{"compound": "N migration (inward) at ZrSi2(021) (Si termination)", "system": "axes c < a < b, 1.6 N atoms/nm², from its most stable site on the surface to that up to 2.58 Å deep", "method": "rev-vdW-DF2 + harmonic transition-state theory", "remark": "not checked against measurements", "decadic logarithm of the 200 °C rate coefficient in s⁻¹": -2.4, "decadic logarithm of the 300 °C rate coefficient in s⁻¹": 0.3, "decadic logarithm of the 400 °C rate coefficient in s⁻¹": 2.2}
{"compound": "outward diffusion of O at the Si-terminated CoSi2(111) surface", "system": "2.0 O atoms/nm², from its most stable site 2.58 to 5.16 Å deep to that up to 2.58 Å deep", "method": "rev-vdW-DF2 + harmonic transition-state theory", "remark": "not checked against measurements; the thin clean slab is slightly more stable with its upper planes slid", "decadic logarithm of the 200 °C rate coefficient in s⁻¹": 3.8, "decadic logarithm of the 300 °C rate coefficient in s⁻¹": 5.4, "decadic logarithm of the 400 °C rate coefficient in s⁻¹": 6.6}
{"compound": "B migration (inward) at Al3Ta(110) (Al termination)", "system": "1.4 B atoms/nm², from the lowest-energy site within 2.15 Å below the surface to the lowest-energy site at a depth of 2.15–5 Å", "method": "r2SCAN+rVV10 + harmonic transition-state theory on rescaled rev-vdW-DF2 geometries and vibrations", "remark": "not checked against measurements", "decadic logarithm of the 200 °C rate coefficient in s⁻¹": -17.2, "decadic logarithm of the 300 °C rate coefficient in s⁻¹": -11.9, "decadic logarithm of the 400 °C rate coefficient in s⁻¹": -8.2}
{"compound": "inward transport of atomic fluorine at the silicon-terminated (112) facet of MoSi2 in its tetragonal form", "system": "1.2 F atoms/nm², from the lowest-energy site within 2.15 Å below the surface to the lowest-energy site at a depth of 2.15–4.3 Å", "method": "BEEF-vdW + harmonic transition-state theory on rescaled rev-vdW-DF2 geometries and vibrations", "remark": "not checked against measurements; a host atom moved far off its site", "decadic logarithm of the 200 °C rate coefficient in s⁻¹": -18.3, "decadic logarithm of the 300 °C rate coefficient in s⁻¹": -12.9, "decadic logarithm of the 400 °C rate coefficient in s⁻¹": -9.0}
{"compound": "CaMgSi2O6 glass", "system": "reaction Si-O + H2O → Si-OH + H-O of one molecule with one Si-O bond, reaction at Si in 4-fold O coordination, cleaving a representative 1.68 Å bond to O that is linked to 2 Si and 1 Ca at 89° and 124° to the cleaved bond", "method": "transition-state theory on r2SCAN+rVV10", "remark": "not checked against measurements; a learned potential made the glass; other bonds change too; the search is unsure in glasses with a metal; includes the molecule's move from another atom, where it may react more easily; no tunnelling or back reaction", "log₁₀ of the elementary-step rate constant in s⁻¹ once the molecule has reached the bond, at 400 °C": 6.7, "log₁₀ of the elementary-step rate constant in s⁻¹ once the molecule has reached the bond, at 900 °C": 9.6}
{"compound": "inward diffusion of H at the Mo(110) surface", "system": "1.8 H atoms/nm², from its most stable site on the surface to that up to 2.15 Å deep, no tunneling", "method": "r2SCAN+rVV10 + harmonic transition-state theory on rescaled rev-vdW-DF2 geometries and vibrations", "decadic logarithm of the 200 °C rate coefficient in s⁻¹": -3.8, "decadic logarithm of the 300 °C rate coefficient in s⁻¹": -0.8, "decadic logarithm of the 400 °C rate coefficient in s⁻¹": 1.3}
{"compound": "the gas-phase reaction AlH2Br → AlBr + H2", "method": "transition-state theory on r2SCAN-D4//PBE0-D3(BJ) with Lindemann falloff", "remark": "the same calculation in ωB97M-V missed its lab check on main-group rates; the program warned about an electronic state", "log10 of the first-order rate constant in s⁻¹ at 300 °C under 100 Pa of N2": -14.8}
{"compound": "a-SiC:H with 42 at.% H (modeled as Si40C44H60)", "system": "reaction Si-C + NH3 → Si-NH2 + H-C of one molecule with one Si-C bond, at a representative 1.88 Å Si–C bond, with the attacked Si coordinated by 4 C, and the leaving C by 2 H and 2 Si at 107°, 108° and 111° to that bond", "method": "transition-state theory on r2SCAN+rVV10", "remark": "not checked against measurements; the glass is a bond-switching model; may be several orders of magnitude too high; no tunnelling or back reaction", "log₁₀ of the elementary-step rate constant in s⁻¹ once the molecule has reached the bond, at 25 °C": -54.1, "log10 of the reaction rate per bond in s⁻¹ at 25 °C, in equilibrium with the gas at 1 bar": -55.0}
{"compound": "outward hopping of O atoms at the IrAl(110) surface with Al/Ir termination", "system": "2.0 O/nm², most stable site at 2.15–4.3 Å depth → most stable site at depth ≤ 2.15 Å", "method": "BEEF-vdW + harmonic transition-state theory on rescaled rev-vdW-DF2 geometries and vibrations", "remark": "not checked against measurements; a whole plane shifted sideways, so it may depend on the slab's size", "decadic logarithm of the 200 °C rate coefficient in s⁻¹": 7.4, "decadic logarithm of the 300 °C rate coefficient in s⁻¹": 8.4, "decadic logarithm of the 400 °C rate coefficient in s⁻¹": 9.1}
{"compound": "hydrogen ingress at the (111) face of iridium", "system": "the most weakly bound atom of an adsorbed layer of 10.3 H atoms/nm² (6 per cell), with the others left on the surface, from its most stable site on the surface to that up to 2.15 Å deep, no tunneling", "method": "r2SCAN+rVV10 + harmonic transition-state theory on rescaled rev-vdW-DF2 geometries and vibrations", "remark": "not checked against measurements; a lower route may have been missed; the saddle leads to a state with another adatom moved", "decadic logarithm of the 200 °C rate coefficient in s⁻¹": -3.1, "decadic logarithm of the 300 °C rate coefficient in s⁻¹": -0.3, "decadic logarithm of the 400 °C rate coefficient in s⁻¹": 1.6}
{"compound": "the gas-phase reaction SiI3OCH3 → SiHI3 + HCHO", "method": "transition-state theory on PBE0-D3(BJ) with Lindemann falloff", "remark": "the same calculation in ωB97M-V missed its lab check on main-group rates", "log10 of the first-order rate constant in s⁻¹ at 300 °C under 100 Pa of N2": -15.6}
{"compound": "organosilicate glass (SiCOH) with one methyl group to three Si (modelled as Si30C10O55H30)", "system": "reaction Si-CH3 + H2 → Si-H + CH4 of one molecule with one Si-CH3 bond, at one 1.84 Å bond picked as typical, with the attacked Si bonded to 3 O and 1 C, and the leaving C to 3 H and 1 Si at angles of 111°, 111° and 111° to the bond", "method": "transition-state theory on r2SCAN+rVV10", "remark": "not checked against measurements; the glass is a bond-switching model; other bonds change too; may be several orders of magnitude too high; no tunnelling or back reaction", "log₁₀ of the elementary-step rate constant in s⁻¹ once the molecule has reached the bond, at 25 °C": -40.0, "log10 of the reaction rate per bond in s⁻¹ at 25 °C, in equilibrium with the gas at 1 bar": -44.0}